compound & symmetry & case & functional & result & observed \\
\hline
La$_2$MnRh$_3$Sb$_4$ & No. 21 & Ag$_{\mathrm{Rh}}$ (5-fold site), substitution level 1/9 & PBEsol+DMFT & largest long-lived d-shell local moment in the paramagnetic state 3.546 μ_B; largest instantaneous d-shell magnetic moment 3.685 μ_B & - \\
hexagonal InGaO$_3$ & - & Re$_{\mathrm{Ga}}$, 12.5% Re-doped & HSE06 & calculated widest gap in the density of states around E$_F$ 1.873 eV; calculated energy gap between occupied and unoccupied states 0.252 eV & undoped InGaO3 (β-Ga2O3 type, C2/m): band gap = 3.3 eV (approximate) \\